Calculated properties

* Ti2Br3ClI2 (No. 6), sheared by +4.5% between the [001] and [010] axes: r2SCAN+D3(BJ) strain energy 1.099 meV atom⁻¹, shearing stress (τ) 0.261 GPa
* Ti5Al3 (I4/mcm): PET-OMat-S (machine-learned potential) bulk modulus B_0 108 GPa
* InGaPSb (No. 156): DFT (PBEsol) C44 23.93 GPa, ν_H 0.276, empirically estimated Vickers hardness 4.614 GPa, polycrystalline P-wave velocity 4.358 km/s, polycrystalline shear wave velocity 2.423 km/s, Debye temperature from elastic constants 268.1 K
* NaInS2 (No. 122): SCAN0 calculated direct gap E_g,dir 3.971 eV
* Co5BiO8 (No. 166): PBE+U magnetization M 0.1 μB per atom
* VMo3S7Se (No. 156): DFT (LDA) (remark: doubtful: it includes the strain energy of another functional's geometry) ΔH_f -1.0 eV atom⁻¹
* SiGe3N4O2 (No. 1), biaxially strained by +4.5% in the (001) plane, cell otherwise fixed: r2SCAN+rVV10 effective mass of electrons 0.32 m₀
* NbHfSTe3 (No. 156): r2SCAN+rVV10 density 7.113 g/cm3, average nearest-neighbor distance 2.736 Å, a 3.743 Å, c-axis length 13.21 Å, average distance from the Hf site to its 6 nearest neighbors 2.843 Å